orthorhombic Fe5As (010) surface [Cmmm, orthorhombic], t_film = 5.9 Å by r2SCAN+SOC => total magnetic moment per atom 2.18 μB per atom